Computed values

crystal  symmetry  functional  refractive index  birefringence  expt.
α-SnSe  -  r²SCAN, of the electrons alone, at long wavelengths  3.877  0.259  refractive index = 3.9 (orthorhombic distorted rock salt, 300 K)
rhombohedral nickel tin oxide NiSnO3  R-3, no. 148  HSE06, of the electrons alone, at long wavelengths  2.042  0.033  -
monoclinic magnesium indium fluoride MgInF5  C2/c, no. 15  r²SCAN, of the electrons alone, at long wavelengths  1.453  0.018  -
LuBi3O6  R-3  HSE06, of the electrons alone, at long wavelengths  2.161  0.073  -